[ωB97M-V//ωB97X-D3(BJ)] gas-phase dissociative electron attachment e⁻ + ZrEtCl2 → ZrCl2⁻ + C2H5 (remark: not checked against measurements): minimum energy thermochemically required for the reaction at 0 K = 1.45 eV
[HSE06 hybrid DFT] cristobalite-like GeSe2 in I-42d, Si on Se's site: d_NN(Si–Se) at q = +2 = 2.46 angstrom, Si dopant offset from the lattice site at q = +2 = 2.09 angstrom, d_NN(Si–Ge) at q = 0 = 2.46 angstrom, Si dopant offset from the lattice site at q = 0 = 0.82 angstrom, d_NN(Si–Se) at q = -2 = 2.37 angstrom, Si dopant offset from the lattice site at q = -2 = 0.33 angstrom
[r2SCAN+rVV10] polar orthorhombic (Pca21) HfO2 with Mg on 3.12% of the cation sites and compensating vacancies on 1.56% of the O sites, (001) film at -3% biaxial strain, one quasi-random Hf31MgO63 cell: average QTAIM atomic charge of Mg = 1.76 e, average QTAIM atomic charge of Hf = 2.72 e, average QTAIM atomic charge of O = -1.36 e
[r2SCAN + Boltzmann transport with a constant mean free path] NiSrGe2 in Cmcm, #63, r2SCAN structure, axes c < a < b (remark: this method missed its lab check; a component's sign depends on the scattering that is assumed; so anisotropic that a polycrystal's value can lie far from the mean): ordinary low-field Hall coefficient R_H for B ∥ a at 295 K (negative for electrons) = 2.46 ×10⁻¹⁰ m³/C, initial slope dρ_H/dB of the ordinary Hall resistivity for B ∥ b at 295 K (negative if electron-like) = -0.389 ×10⁻¹⁰ m³/C, ordinary Hall coefficient R_0 in the low-field limit (T = 295 K, H ∥ c, negative for electrons) = 0.690 ×10⁻¹⁰ m³/C, ordinary ⟨R_H⟩ (295 K, B → 0, orientation average) = 0.920 ×10⁻¹⁰ m³/C
[ωB97M-V//r2SCAN+rVV10] α-AlF3(01-12) (CN = 5 site), ligand transfer F* + Sn(acac)2 → acac* + SnF(acac), which hands acac to a top Al atom (originally bonded to 5 F), 1.92 nm² cell (remark: r2SCAN+rVV10 missed its lab check on barriers; a higher saddle may lie on the way; a lower path may exist; the saddle covers only a later part of the step; the saddle may be that of another motion): reaction barrier with respect to the path's starting point = 0.30 eV, transition state energy with respect to the separated reactants = -1.90 eV, overall activation energy with desorption included, taken as the largest climb from any state to a later one = 1.10 eV
[optB88-vdW//r2SCAN+rVV10] bare Cu(111), reaction [C2H3O2]* + MoCl5 → Cl* + [C2H3O2]MoCl4* at a full inhibitor layer of acetic acid (bound by AcOH → C2H3O2* + ½ H2; 6.7 per nm²), 1.48 nm² cell (remark: not checked against measurements; a higher saddle may lie on the way; an unconfirmed saddle): E_TS relative to the separated reactants = 0.03 eV
[harmonic transition-state theory on r2SCAN+rVV10//rev-vdW-DF2] the reaction Co(CH3C(O)CHC(CH2)O)(acac)* → Co(acac)* + CH3C(O)CHC(CH2)O* on Co/Si-terminated CoSi(100), acac: acetylacetonate (remark: the same calculation in rev-vdW-DF2 missed its lab check on barriers; the energy of spin polarization is rev-vdW-DF2's; DFT didn't follow the whole path; the slab's lower magnetic state isn't used): log10 of the rate constant of the forward reaction in s⁻¹ at 200 °C = 0.5, log10 of the rate constant of the forward reaction in s⁻¹ at 300 °C = 2.8, log10 of the rate constant of the forward reaction in s⁻¹ at 400 °C = 4.4, log10 of the backward rate constant in site⁻¹ s⁻¹ at 300 °C and unit coverages = -3.0
[r2SCAN on r2SCAN+rVV10 geometries] am-Al2O3 with a surface OH concentration of 7.2 per nm², surface Al atom (bonded to 5 O, and to F of the adsorbate; 3.5 Å below the adsorbate-free surface's top heavy atom) beside reacted XeF2 (split into Xe (with no bond to the surface) and 2 × F (on Al)), coverage 0.90 per nm² (remark: one small patch, and a learned potential made the glass; the surface is metastable, as it has a lower form; other products may be lower): atoms-in-molecules (AIM) charge on Al in the ground state = 2.52 e, Bader charge of Al with the core hole (hole charge included) = 3.00 e
[B2GP-PLYP-D3(BJ)//ωB97X-D3(BJ)] gas-phase DEA reaction TaF3Cl2 + e⁻ → TaF2Cl2⁻ + F (remark: not checked against measurements): minimum energy thermochemically required for the reaction at 0 K = 3.79 eV
[r2SCAN+rVV10] GaN (wurtzite), Sc content 50% of cation sites, (0001) film at -3% biaxial strain, one quasi-random Ga24Sc24N48 cell, uniform polarization reversal through the layered hexagonal structure: half of the polarisation reversal 2P_s along the c-axis = 120.3 μC/cm2, average anion displacement relative to the cations = 1.273 angstrom, anion effective charge Z_eff averaged over its displacement = -2.93 e
[r2SCAN+rVV10] tetragonal (P42/nmc) ZrO2 with Gd on 6.25% of the cation sites, Sc on 6.25% of the cation sites and compensating vacancies on 3.12% of the O sites, stress-free, one quasi-random Zr28Gd2Sc2O62 cell (remark: not checked against measurements): ε_∞ (mean) = 5.01
[ωB97M-V//ωB97X-D3(BJ)] the reactant complex of the gas-phase reaction RuO4 + SiF(OSiH3)3 → RuO3(OSi(OSiH3)3)F, singlet; second reactant: a molecular model of a fluoride; surface modeled: silica (remark: not checked against measurements): ΔH(298 K) relative to separated reactants = -19.2 kJ mol⁻¹